Simulation summary

monoclinic silver chromium fluoride (Ag2CrF7) in C2/c; r²SCAN+U; C11: 172 GPa; C12: 73.1 GPa; C13: 31.4 GPa; C22: 111 GPa; C23: 33.2 GPa; C33: 76.0 GPa
rhombohedral intermetallic DyGa3 in R-3m; r²SCAN; C11: 132 GPa; C12: 42.7 GPa; C13: 49.8 GPa; C33: 154 GPa; C44: 56.5 GPa; C14: 2.9 GPa